Simulation summary

r²SCAN on HSE06 geometries run on C (space group Fd-3m), Au on C's site, charge -2, spin 1/2, about Cs symmetry, nucleus: C with 3 C at 1.48 to 1.49 Å and 1 Au at 1.92 Å, with the most spin (remark: in a test radical the isotropic part was over 25% off the all-electron value) finished: isotropic ¹³C hyperfine coupling constant = 75.5 MHz, ¹³C anisotropic hyperfine parameter b (A∥ = a + 2b) = 41.3 MHz